DFT results

RPBE//rev-vdW-DF2 gives SiH4 on the Si-terminated PtSi(011) surface (axes b < a < c) with a precoverage of 6.3 Cl per nm² (surface cell area 1.58 nm²) (remark: the same calculation in rev-vdW-DF2 missed its lab check on clean surfaces) an adsorption energy E_ads (negative = bound) of 0.22 eV and an adsorption energy penalty vs. the clean surface (positive = weaker binding) of 0.10 eV.
RPBE//rev-vdW-DF2 predicts that Rh(C2H4)2(acac) on Rh(111) with 5.7 NH nm⁻² preadsorbed (1.57 nm² cell, acac: acetylacetonate) (remark: the same calculation in rev-vdW-DF2 missed its lab check on clean surfaces) has an adsorption energy E_ads (negative = bound) of 0.39 eV.
rev-vdW-DF2 gives Ir(acac)3 on the H-covered Ir(211) surface (H coverage 5.5 nm⁻²) (1.82 nm² cell, acac: acetylacetonate) (remark: this method missed its lab check on clean surfaces) an adsorption energy E_ads (negative = bound) of -1.95 eV and an adsorption energy penalty vs. the clean surface (positive = weaker binding) of 1.28 eV.
rev-vdW-DF2//r²SCAN+rVV10 predicts that hexafluoroacetylacetone (enol) adsorbed on aminated monoclinic HfO2(001), with 3.8 bridging NH2 and 3.8 bridging OH per nm² (non-dissociative adsorption, θ = 0.95 nm⁻²) (remark: not checked against measurements; the surface is metastable, as it has a lower form; at best metastable, as a reacted form is lower in r2SCAN+rVV10; a bond of the surface opens) has an adsorption energy (negative if bound) of -0.88 eV.
r²SCAN+rVV10 gives NF3/hexagonal La2O3(0001) (clean) (non-dissociative adsorption, θ = 0.83 nm⁻²) (remark: not checked against measurements; at best metastable, as a reacted form is lower in r2SCAN+rVV10) an adsorption energy (negative if bound) of -0.33 eV.
rev-vdW-DF2//r²SCAN+rVV10 gives SF4 adsorbed on bare monoclinic ZrO2(-111) (coverage 0.75 per nm², intact) (remark: not checked against measurements; at best metastable, as a reacted form is lower in r2SCAN+rVV10) an adsorption energy (negative if bound) of -0.78 eV.
optB88-vdW//rev-vdW-DF2 gives SiH3Cl adsorbate on RhSi(011) in the MnP structure type (axis setting b < a < c), Si-terminated and precovered with 15.2 F atoms per nm² (surface cell area 1.58 nm²) (remark: the same calculation in rev-vdW-DF2 missed its lab check on clean surfaces; the surface itself rearranges; the layer rearranges into a lower form than its reference; an adsorbed state may be short-lived; the layer has a lower arrangement that the search missed; may include a further rebuilding of the surface; the layer is metastable) an adsorption energy E_ads (negative = bound) of -0.37 eV.
r²SCAN+rVV10//rev-vdW-DF2 gives MoOBr adsorbed on the (110) facet of tetragonal-phase MoSi2 terminated by molybdenum and silicon (remark: the same calculation in rev-vdW-DF2 missed its lab check) an adsorption energy E_ads (negative = bound) of -5.43 eV and a formation energy referenced to solid Mo and gas-phase HBr, H2O and H2 of -2.23 eV.
rev-vdW-DF2//r²SCAN+rVV10 predicts that MoO2Cl2 adsorbed on fluorinated bixbyite Y2O3(111) with 9.3 F per nm² (non-dissociative adsorption, θ = 0.52 nm⁻²) (remark: not checked against measurements; one of several forms of this termination) has an adsorption energy (negative if bound) of -1.74 eV.
ωB97M-V//r²SCAN+rVV10 predicts that CoCp(CO)2 adsorbed on a free monolayer of WS2 (non-dissociative adsorption, θ = 0.72 nm⁻²) (remark: not checked against measurements) has an adsorption energy (negative if bound) of -0.61 eV.
vdW-DF2 gives OH on the bare RuO2(110) surface (non-dissociative adsorption, θ = 0.85 nm⁻²) (remark: the same calculation in r2SCAN+rVV10 missed its lab check) an adsorption energy (negative if bound) of -2.70 eV.
RPBE//rev-vdW-DF2 gives Cu(iPr-amd) adsorbed on Al/Cu-terminated θ-CuAl2(101) (iPr-amd: N,N'-diisopropylacetamidinate) (remark: the same calculation in rev-vdW-DF2 missed its lab check) an adsorption energy E_ads (negative = bound) of -2.66 eV and a formation energy referenced to solid Cu and gas-phase CH4, NH3 and H2 of 8.21 eV.
HSE06-D3//r²SCAN+rVV10 predicts that O3 adsorbed on Ge(100)-(2×1), with one SH and one H on each dimer, and every SH on the same side of the row (coverage 0.78 per nm², intact) (remark: not checked against measurements; at best metastable, as a reacted form is lower in r2SCAN+rVV10; a bond of the surface opens) has an adsorption energy (negative if bound) of -1.06 eV.
ωB97M-V//r²SCAN+rVV10 gives EtSH adsorbed on hydroxylated tetragonal SrTiO3(001), SrO-ended, with 3.3 OH that bridge two Sr and 3.3 lattice OH per nm² (non-dissociative adsorption, θ = 0.83 nm⁻²) (remark: not checked against measurements; the real surface's reconstruction is left out; the surface is metastable, as it has a lower form; at best metastable, as a reacted form is lower in r2SCAN+rVV10) an adsorption energy (negative if bound) of -0.76 eV.
RPBE//rev-vdW-DF2 gives MoO2F2 adsorbed on Mo(110) with an O precoverage of 10.7 nm⁻² (surface cell area 1.12 nm²) (remark: the same calculation in rev-vdW-DF2 missed its lab check on clean surfaces; the layer rearranges into a higher form than its reference, and a lower one may exist; the layer has a lower arrangement that the search missed) an adsorption energy E_ads (negative = bound) of -0.78 eV.
r²SCAN+rVV10//rev-vdW-DF2 predicts that SiH3N(CH3)2 on Ni/Si-terminated NiSi(111) with 1.9 dmap nm⁻² preadsorbed (1.54 nm² cell, dmap: 1-dimethylamino-2-propoxide) (remark: the same calculation in rev-vdW-DF2 missed its lab check on clean surfaces; an adsorbed state may be short-lived; the layer has a lower arrangement that the search missed) has an adsorption energy E_ads (negative = bound) of -1.13 eV.
HSE06-D3//r²SCAN+rVV10 gives GeH4 adsorbed on fluorinated bixbyite In2O3(111), with 3.4 bridging F per nm² (coverage 0.56 per nm², intact) (remark: not checked against measurements; at best metastable, as a reacted form is lower in r2SCAN+rVV10) an adsorption energy (negative if bound) of -0.55 eV.
r²SCAN+rVV10 gives InMe3 adsorbed on bare 4H-SiC(11-20) (non-dissociative adsorption, θ = 0.93 nm⁻²) (remark: this method missed its lab check; partly dissociated, with a bond stretched by over 18%; at best metastable, as a reacted form is lower in r2SCAN+rVV10) an adsorption energy (negative if bound) of -3.07 eV.
rev-vdW-DF2 predicts that SiH3CH3 adsorbed on Si-terminated tetragonal WSi2(112) precovered with 8.0 Cl per nm² (1.24 nm² cell) (remark: this method missed its lab check on clean surfaces; the surface itself rearranges; the layer rearranges into a lower form than its reference; may include a further rebuilding of the surface) has an adsorption energy E_ads (negative = bound) of -0.28 eV and an adsorption energy penalty vs. the clean surface (positive = weaker binding) of 0.04 eV.
ωB97M-V//r²SCAN+rVV10 predicts that SF6 adsorbed on fluorinated wurtzite ZnO(10-10), with 11.9 F per nm² (coverage 0.75 per nm², intact) (remark: not checked against measurements; the surface is metastable, as it has a lower form) has an adsorption energy (negative if bound) of -0.32 eV.
r²SCAN+rVV10//rev-vdW-DF2 gives Co(Me-amd)2 adsorbed on Si-terminated CoSi2(111) precovered with 8.1 Cl per nm² (1.49 nm² cell, Me-amd: N,N'-dimethylacetamidinate) (remark: the same calculation in rev-vdW-DF2 missed its lab check on clean surfaces; the surface itself rearranges; includes a transfer of charge that depends on the cell, and is probably overstated; may be bound too weakly, as this method favours another spin) an adsorption energy E_ads (negative = bound) of -2.07 eV.
optB88-vdW//rev-vdW-DF2 gives CO on O-precovered (12.3 O/nm²) Ru/Si-terminated CsCl-type RuSi(110) (surface cell area 0.97 nm²) (remark: the same calculation in rev-vdW-DF2 missed its lab check on clean surfaces; the surface itself rearranges; the layer rearranges into a lower form than its reference; the search may have missed a lower arrangement of the layer; may include a further rebuilding of the surface) an adsorption energy E_ads (negative = bound) of -0.93 eV and an adsorption energy penalty vs. the clean surface (positive = weaker binding) of 0.78 eV.
rev-vdW-DF2 predicts that N2H4 adsorbed on Ru(0001) precovered with 3.1 Me-amd per nm² (1.59 nm² cell, Me-amd: N,N'-dimethylacetamidinate) (remark: this method missed its lab check on clean surfaces) has an adsorption energy E_ads (negative = bound) of -0.69 eV.
optB88-vdW//rev-vdW-DF2 gives MoCl5 adsorbed on Si-terminated Mo3Si(110) precovered with 7.4 Cl per nm² (1.35 nm² cell) (remark: the same calculation in rev-vdW-DF2 missed its lab check on clean surfaces; the layer rearranges into a higher form than its reference, and a lower one may exist) an adsorption energy E_ads (negative = bound) of -1.00 eV.
HSE06-D3//r²SCAN+rVV10 gives MoO2Cl2/GaN(0001), H on 3/4 of the outermost Ga atoms (non-dissociative adsorption, θ = 0.95 nm⁻²) (remark: not checked against measurements; the slab has an unscreened polarization field; at best metastable, as a reacted form is lower in r2SCAN+rVV10; a bond of the surface opens) an adsorption energy (negative if bound) of -1.91 eV.
rev-vdW-DF2 gives AlI adsorbed on Al-terminated D023-ZrAl3(110) (remark: this method missed its lab check) an adsorption energy E_ads (negative = bound) of -2.03 eV and an E_form (ref. Al(s), HI(g), H2(g)) of -1.54 eV.
rev-vdW-DF2 gives IrCl(CO)3 on the Si-terminated IrSi(011) surface (axes b < a < c) with a precoverage of 7.6 I per nm² (surface cell area 1.57 nm²) (remark: this method missed its lab check on clean surfaces) an adsorption energy E_ads (negative = bound) of -0.58 eV.
HSE06-D3//r²SCAN+rVV10 gives GaMe3 adsorbed on α-cristobalite SiO2(101) with 4.9 OCH3 per nm² (non-dissociative adsorption, θ = 0.61 nm⁻²) (remark: not checked against measurements; at best metastable, as a reacted form is lower in r2SCAN+rVV10) an adsorption energy (negative if bound) of -0.67 eV.
r²SCAN+rVV10 gives SiMe3Cl adsorbed on bare Si(111), with adatoms and rest atoms (2×2) (coverage 0.65 per nm², intact) (remark: this method missed its lab check; at best metastable, as a reacted form is lower in r2SCAN+rVV10) an adsorption energy (negative if bound) of -0.46 eV.
r²SCAN+rVV10//rev-vdW-DF2 predicts that Ta(CH3)3Cl2 adsorbed on Si-terminated TaSi2(10-12) precovered with 11.8 Si per nm² (1.53 nm² cell) (remark: the same calculation in rev-vdW-DF2 missed its lab check on clean surfaces) has an adsorption energy E_ads (negative = bound) of -0.73 eV and an adsorption energy penalty vs. the clean surface (positive = weaker binding) of 0.53 eV.
HSE06-D3//r²SCAN+rVV10 predicts that BCl3 on (2×2)-reconstructed InP(100) with one H per surface P dimer (non-dissociative adsorption, θ = 0.72 nm⁻²) (remark: not checked against measurements) has an adsorption energy (negative if bound) of -1.35 eV.
rev-vdW-DF2 predicts that the N2 + bare TiN(111) (Ti-terminated) system (non-dissociative adsorption, θ = 1.08 nm⁻²) (remark: the same calculation in r2SCAN+rVV10 missed its lab check; the program warned about an electronic state) has an adsorption energy (negative if bound) of -3.27 eV.